Simulation summary

Crystal, Case, Method, Remark, Solute segregation energy to the energetically preferred site from a substitutional site in bulk WSi2 (negative if bound) [eV]
substitutional Mo on the Si sublattice at the (211) twin boundary in C11b WSi2, one solute atom per 0.85 nm², RPBE, not checked against measurements, -3.05